DFT results

Within DFT (r2SCAN), Hf2V3Pt (R-3m, No. 166) (-1.5% uniaxial deformation along [0001]) is found to have a softest optical mode frequency at q = 0 (negative if unstable) of 118.2 cm⁻¹.
Ta7Mo (Cmmm, No. 65) ((010) plane strained biaxially by -2.4%, remaining dimensions unchanged) was studied in rev-vdW-DF2, where its average DOS within approximately ±0.2 eV of the Fermi level equals 1.118 states/eV per atom.
BaPdSiGe2 (Fmm2, No. 42) was studied in DFT (PBEsol), where its volume per atom equals 20.4 Å³ per atom.
Within MACE-MPA-0 (machine-learned potential), RbKNa4H6 (C2/m, No. 12) is found to have a volume per atom of 17.8 Å³ per atom.